Computed values

A (100)-oriented surface of TiW₂ intermetallic (No. 12) (3.9 Å thick layer) was studied in DFT-PBE, where its DOS within ~0.2 eV of E_F equals 1.349 states/eV per atom.
The (100) surface of FeB-type HfSi (Pnma) (6.8 Å film) was studied in DFT (LDA), where its DOS within ~0.2 eV of E_F equals 0.476 states/eV per atom.
A (111)-oriented film of Au₃Cu intermetallic (approx. thickness 9 Å, Ni instead of the outermost Au) was studied in DFT-PBEsol (remark: doubtful), where its DOS within ~0.2 eV of E_F equals 1.246 states/eV per atom.
fluorite-type NiSi₂ was studied in DFT-PBEsol, where its DOS within ~0.2 eV of E_F equals 0.297 states/eV per atom and its ⟨v_F⟩ equals 6.581 10⁵ m/s.
the (001) α-MoSi₂ surface (3.9 Å thick layer) was studied in DFT-PBEsol, where its DOS within ~0.2 eV of E_F equals 1.258 states/eV per atom.
The (110) surface of Ti2CN (P4/mmm) (4.2 Å film) was studied in DFT-PBEsol, where its DOS within ~0.2 eV of E_F equals 0.374 states/eV per atom.
In₂SbBi (No. 11) was studied in SCAN (remark: doubtful), where its DOS within ~0.2 eV of E_F equals 0.242 states/eV per atom.
Within DFT (LDA), a (112̄0)-oriented surface of SnP (tin phosphide) (No. 164) (6.2 Å thick layer) (remark: doubtful) is found to have a DOS within ~0.2 eV of E_F of 0.081 states/eV per atom.
Within DFT-PBEsol, a (001)-oriented film of In (approximately 13 Å thick) (remark: doubtful) is found to have a DOS within ~0.2 eV of E_F of 0.640 states/eV per atom.
Within DFT-r2SCAN, BaCuO₂ (barium copper oxide) (No. 63) is found to have a DOS within ~0.2 eV of E_F of 0.169 states/eV per atom.
The (110) surface of Ni3Sn2Bi2 (C2/m) (3.9 Å film) was studied in DFT (LDA), where its DOS within ~0.2 eV of E_F equals 0.707 states/eV per atom.
A (0001) film of Co (about 14 Å thick) was studied in DFT-r2SCAN, where its DOS within ~0.2 eV of E_F equals 0.741 states/eV per atom, its spin polarisation near the Fermi level equals -65.50 % and its largest on-site spin moment equals 2.000 Bohr magnetons.
Within DFT-PBE, a (100)-oriented surface of PdNiSi₂ (palladium nickel silicide) (No. 4) (13.6 Å thick layer) is found to have a DOS within ~0.2 eV of E_F of 0.365 states/eV per atom.
Within DFT-PBE, a (100)-oriented surface of TaW intermetallic (No. 10) (6.6 Å thick layer) is found to have a DOS within ~0.2 eV of E_F of 1.261 states/eV per atom.
An ultrathin sheet of PbZrPBr (No. 31) (2L) was studied in optB88-vdW, where its DOS within ~0.2 eV of E_F equals 0.427 states/eV per atom.
The (010) surface of AgInBi (Imm2) (10.6 Å film) was studied in AM05, where its DOS within ~0.2 eV of E_F equals 0.559 states/eV per atom.